Simulation summary

We ran r2SCAN+rVV10 on Ir1 Rh1 Sb6 (C2/m, No. 12) and found that its Rh 4d partial density of states at the Fermi level per eV per Rh atom is 0.002, its Ir 5d partial density of states at the Fermi level per eV per Ir atom is 0.00, its Sb 5s partial density of states at the Fermi level per eV per Sb atom is 0.00 and its Sb 5p partial density of states at the Fermi level per eV per Sb atom is 0.001.